Calculated properties

Crystal; Space group; Case; Functional; Remark; Result
Mo3Ti2; C2/m, monoclinic; (100) surface plane, 19.0 Å thick; DFT (r2SCAN); -; average DOS within approximately ±0.2 eV of the Fermi level 0.982 states/eV per atom
NbPd5Zn; P4/mmm, tetragonal; neutral Pd vacancy (11-fold site), simulation box of 28 atoms; DFT-PBEsol; -; average DOS within approximately ±0.4 eV of the Fermi level 0.271 states/eV per atom
TiO; P-62m; Rh substituting for Ti (3-fold site), 1 in 18; r²SCAN+SOC; -; substitutional energy 3.92 eV
AgHg2BS4; Pmn21; Cl substituting for S (site 3 of 3), 1 in 16; DFT (r2SCAN); -; substitutional energy 0.51 eV
MoTa2Ti6; P-3, trigonal; (0001) surface plane, 8.4 Å thick; DFT (r2SCAN); doubtful: it includes the strain energy of another functional's geometry; surface energy 2.26 J m-2
Ga3PtRu2; P4/mmm, tetragonal; Co on the Ru site, on 1 of 8 sublattice sites; DFT-PBEsol; -; average DOS within approximately ±0.4 eV of the Fermi level 0.433 states/eV per atom
AgBaNaSe4Sn; I-4, tetragonal; (100) surface plane, 14.8 Å thick; hybrid DFT (HSE06); -; EA 3.94 eV
PdPt2Sr6; -; (10-10)-oriented film, around 13 Å in thickness, indices relative to the ordered structure's axes, outermost Pt exchanged for Au; hybrid DFT (HSE06); -; theoretical electronic band gap 0.00 eV
La2Pd2Sn; P4/mbm, tetragonal; (100) surface plane, 11.7 Å thick; r²SCAN+SOC; doubtful: it includes the strain energy of another functional's geometry; surface energy 1.18 J m-2
IrPt3; Pm-3m, cubic; (311) surface plane, 11.7 Å thick; DFT (r2SCAN); -; average DOS within approximately ±0.2 eV of the Fermi level 1.351 states/eV per atom
N6RuTi3Zr2; C2/m, monoclinic; -; hybrid DFT (HSE06); -; average DOS within approximately ±0.4 eV of the Fermi level 0.342 states/eV per atom
Ga3In; P4mm, tetragonal; Cd on the In site, on 1 of 8 sublattice sites; DFT (r2SCAN); doubtful: it relaxed to a cell whose proportions differ from the given one's by over 8%; average DOS within approximately ±0.4 eV of the Fermi level 0.396 states/eV per atom
CuSe2Y; P3m1, trigonal; -; hybrid DFT (HSE06); -; V/N 23.3 A^3/atom
WNiAl2; Fm-3m; Mn substituting for Ni, 12.5% Mn; DFT-PBEsol; -; "unit-cell parameter a 6.016 Å; average of the 8 shortest interatomic distances from the doping site 2.640 Å; ΔV_atom/V_atom 0.504 %"
Co2WSi2; I4/mmm; -; DFT (r2SCAN); -; average DOS within approximately ±0.4 eV of the Fermi level 0.648 states/eV per atom
Al2AsN; P3m1, trigonal; Si on the N site, on 1 of 9 sublattice sites; DFT (r2SCAN); -; average DOS within approximately ±0.4 eV of the Fermi level 0.111 states/eV per atom
AlMg2NaS4; I-42m, tetragonal; -; hybrid DFT (HSE06); -; ΔEf -1.45 eV/atom
Co2Ni4Pd; R3m, rhombohedral; (11-20) surface plane, 6.3 Å thick; DFT (r2SCAN); -; E_vac − EF 4.44 eV
HfNb3WC5; R3m; Zr substituting for W, 1 in 4; hybrid DFT (HSE06); -; average DOS within approximately ±0.4 eV of the Fermi level 0.230 states/eV per atom
Cu6PdRh; P4/mmm, tetragonal; -; DFT (r2SCAN); -; "unit-cell parameter a 3.649 Å; c 7.371 Å"
Cu2V3; I4/mmm, tetragonal; (001) surface plane, 13.7 Å thick; PET-OMat-S (machine-learned potential); -; surface energy 1.93 J m-2
FrLuSe2; R-3m, rhombohedral; (11-20) surface plane, 6.2 Å thick; r²SCAN+rVV10; -; IP 3.99 eV
Y3NiIn3Si2; P31m; neutral Si interstitial, 27-atom cell; OFR2; -; average DOS within approximately ±0.4 eV of the Fermi level 0.468 states/eV per atom
AuBa8In2; C2/m, monoclinic; -; DFT-PBEsol; -; Debye temperature from elastic constants 125.6 K